Computed values

Task: estimate the r2SCAN meta-GGA result for barium disilicate in Pmn2<sub>1</sub>, no. 31.
Answer: average surface energy of the equilibrium crystal shape 0.90 J m-2, largest {hkl} Wulff area fraction 49 %, flatness of the Wulff polyhedron 2.16, elongation of the equilibrium morphology 1.04, equilibrium morphology sphericity 0.81 and formation energy of a 5 nm nanoparticle -3.048 eV atom⁻¹

Task: estimate the r2SCAN meta-GGA result for Ta2GaC MAX phase in P63/mmc.
Answer: average surface energy of the equilibrium crystal shape 2.40 J m-2, largest {hkl} Wulff area fraction 51 %, flatness of the Wulff polyhedron 1, elongation of the equilibrium morphology 1.15, equilibrium morphology sphericity 0.93 and formation energy of a 5 nm nanoparticle -0.305 eV atom⁻¹

Q: What does r2SCAN meta-GGA give for CsB<sub>4</sub>CN<sub>3</sub> in Cmcm, no. 63?
A: The average surface energy of the equilibrium crystal shape is 0.69 J m-2, the largest {hkl} Wulff area fraction is 73 %, the flatness of the Wulff polyhedron is 5.19, the elongation of the equilibrium morphology is 1, the equilibrium morphology sphericity is 0.60 and the formation energy of a 5 nm nanoparticle is -0.893 eV atom⁻¹.

Task: estimate the r2SCAN meta-GGA result for ErPS in Pnma, no. 62.
Answer: average surface energy of the equilibrium crystal shape 0.74 J m-2, largest {hkl} Wulff area fraction 39 %, flatness of the Wulff polyhedron 1.35, elongation of the equilibrium morphology 1.38, equilibrium morphology sphericity 0.84 and formation energy of a 5 nm nanoparticle -1.673 eV atom⁻¹

Task: estimate the r2SCAN meta-GGA result for LaTi3SnSb3 in Fmmm.
Answer: average surface energy of the equilibrium crystal shape 0.74 J m-2, largest {hkl} Wulff area fraction 57 %, flatness of the Wulff polyhedron 2.42, elongation of the equilibrium morphology 1.05, equilibrium morphology sphericity 0.78 and formation energy of a 5 nm nanoparticle -0.572 eV atom⁻¹

Q: What does r2SCAN meta-GGA give for BaCdOSe in P6<sub>3</sub>mc, no. 186?
A: The average surface energy of the equilibrium crystal shape is 0.54 J m-2, the flatness of the Wulff polyhedron is 1 and the formation energy of a 5 nm nanoparticle is -1.757 eV atom⁻¹.

Q: What does r2SCAN meta-GGA give for Li<sub>2</sub>TiTeO<sub>6</sub> in P-31c, no. 163?
A: The average surface energy of the equilibrium crystal shape is 0.29 J m-2, the largest {hkl} Wulff area fraction is 78 %, the flatness of the Wulff polyhedron is 7.94, the elongation of the equilibrium morphology is 1 and the formation energy of a 5 nm nanoparticle is -2.096 eV atom⁻¹.

Q: What does r2SCAN meta-GGA give for Li<sub>2</sub>Ni<sub>2</sub>O<sub>3</sub> in R-3m, no. 166?
A: The average surface energy of the equilibrium crystal shape is 0.73 J m-2, the largest {hkl} Wulff area fraction is 55 %, the flatness of the Wulff polyhedron is 2.19, the elongation of the equilibrium morphology is 1 and the formation energy of a 5 nm nanoparticle is -1.446 eV atom⁻¹.

Task: estimate the r2SCAN meta-GGA result for Y<sub>2</sub>Ni<sub>2</sub>I in P6<sub>3</sub>/mmc, no. 194.
Answer: average surface energy of the equilibrium crystal shape 0.64 J m-2, largest {hkl} Wulff area fraction 56 %, flatness of the Wulff polyhedron 2.93, elongation of the equilibrium morphology 1, equilibrium morphology sphericity 0.77 and formation energy of a 5 nm nanoparticle -0.578 eV atom⁻¹

Task: estimate the r2SCAN meta-GGA result for Rb2B9C2N7 in Amm2.
Answer: average surface energy of the equilibrium crystal shape 0.61 J m-2, largest {hkl} Wulff area fraction 71 % and flatness of the Wulff polyhedron 5.84

Q: What does r2SCAN meta-GGA give for NdCuO<sub>2</sub> in P6<sub>3</sub>/mmc, no. 194?
A: The average surface energy of the equilibrium crystal shape is 0.89 J m-2, the largest {hkl} Wulff area fraction is 47 %, the flatness of the Wulff polyhedron is 1, the elongation of the equilibrium morphology is 1.6, the equilibrium morphology sphericity is 0.91 and the formation energy of a 5 nm nanoparticle is -2.309 eV atom⁻¹.

Q: What does r2SCAN meta-GGA give for BaZn2F6 in P-31m?
A: The average surface energy of the equilibrium crystal shape is 0.46 J m-2, the largest {hkl} Wulff area fraction is 94 %, the flatness of the Wulff polyhedron is 1.05, the elongation of the equilibrium morphology is 1, the equilibrium morphology sphericity is 0.90 and the formation energy of a 5 nm nanoparticle is -3.064 eV atom⁻¹.

Task: estimate the r²SCAN+rVV10 result for SrScSb in I4/mmm, no. 139.
Answer: average surface energy of the equilibrium crystal shape 0.69 J m-2, largest {hkl} Wulff area fraction 45 %, flatness of the Wulff polyhedron 1.65, elongation of the equilibrium morphology 1 and formation energy of a 5 nm nanoparticle -0.815 eV atom⁻¹

Q: What does r2SCAN meta-GGA give for Sr2Sm8S9F10 in I-4m2?
A: The average surface energy of the equilibrium crystal shape is 0.49 J m-2, the largest {hkl} Wulff area fraction is 57 %, the flatness of the Wulff polyhedron is 2.8, the elongation of the equilibrium morphology is 1, the equilibrium morphology sphericity is 0.76 and the formation energy of a 5 nm nanoparticle is -3.257 eV atom⁻¹.

Task: estimate the r2SCAN meta-GGA result for alpha-lanthanum metaborate.
Answer: average surface energy of the equilibrium crystal shape 0.68 J m-2, largest {hkl} Wulff area fraction 31 %, flatness of the Wulff polyhedron 1.22, elongation of the equilibrium morphology 1.74, equilibrium morphology sphericity 0.83 and formation energy of a 5 nm nanoparticle -2.914 eV atom⁻¹

Task: estimate the r2SCAN meta-GGA result for alpha-lithia.
Answer: average surface energy of the equilibrium crystal shape 0.66 J m-2, largest {hkl} Wulff area fraction 100 %, flatness of the Wulff polyhedron 1, elongation of the equilibrium morphology 1, equilibrium morphology sphericity 0.85 and formation energy of a 5 nm nanoparticle -1.936 eV atom⁻¹